Computed values

1. Ba3In4O9 (space group R32, rhombohedral), wavelength: 589: HSE06 with independent particles, at long wavelengths static refractive index (HSE06, independent-particle approximation) 1.957, long-wavelength birefringence in the independent-particle approximation with HSE06 bands 0.047
2. cubic KTaO3, wavelength: 589: HSE06 with independent particles, at long wavelengths static refractive index (HSE06, independent-particle approximation) 2.05, long-wavelength birefringence in the independent-particle approximation with HSE06 bands 0.000 [measured: refractive index = 2.24 (cubic perovskite, at 633 nm, 298 K)]
3. SnN2 (space group Pa-3), wavelength: 232: HSE06 with independent particles, at long wavelengths static refractive index (HSE06, independent-particle approximation) 2.48, long-wavelength birefringence in the independent-particle approximation with HSE06 bands 0.000
4. Ag3BiMg2O6 (space group R-3c), wavelength: 589: HSE06 with independent particles, at long wavelengths static refractive index (HSE06, independent-particle approximation) 2.16, long-wavelength birefringence in the independent-particle approximation with HSE06 bands 0.098